Calculated properties

Within PBEsol, FrCs3I4 (Cmmm) (remark: without LO-TO splitting) is found to have a top zone-centre optical mode of 64 cm^-1.

SrMgF4 (I41/a) was studied in r2SCAN (remark: without LO-TO splitting), where its top zone-centre optical mode equals 521 cm^-1.

Na2CaHfTe4 (P2/m) was studied in HSE06 (remark: without LO-TO splitting), where its top zone-centre optical mode equals 209 cm^-1.

Within LDA, SnCdAg2S4 (Pm) (remark: without LO-TO splitting) is found to have a top zone-centre optical mode of 339 cm^-1.